DFT results

| crystal | case | theory | remark | result |
|---|---|---|---|---|
| Ag_Si in C54-TiSi2(131) (Si/Ti termination, site depth 0.5 Å) | indexed with a < b < c | r2SCAN+rVV10 on rescaled rev-vdW-DF2 geometries | the same calculation in rev-vdW-DF2 missed its lab check on pure metals | substitution energy E_sub (Ag on the Si site, elemental solid reference states) 0.94 eV; solute segregation energy (zero at the corresponding site 4.6 Å deep, negative where this site is more stable) -1.48 eV |
| Rh in place of one Si atom in the top plane of the Si/Ti-terminated Ti5Si3(0001) surface | - | r2SCAN+rVV10 on rescaled rev-vdW-DF2 geometries | the same calculation in rev-vdW-DF2 missed its lab check on pure metals; the slab may have a lower magnetic state | substitution energy E_sub (Rh on the Si site, elemental solid reference states) 0.82 eV; solute segregation energy (zero at the corresponding site 5.1 Å deep, negative where this site is more stable) -0.38 eV |
| one H atom filling a single Zr vacancy 4.6 Å beneath the Si-terminated (021) facet of ZrSi2 | axes c < a < b, H sits at the side of the vacancy, whose formation is included | RPBE on rescaled rev-vdW-DF2 geometries | the same calculation in rev-vdW-DF2 missed its lab check on pure metals | substitution energy of H for Zr, H from gaseous ½ H2, Zr returned to solid Zr 4.45 eV |
| Mg on Zr's site in amorphous Cu50Zr50 | mean over sites | RPBE on r2SCAN geometries | not checked against measurements; a learned potential made the glass; only 1 site gave a value | E_sub (vs. bulk Mg and bulk Zr) 0.11 eV |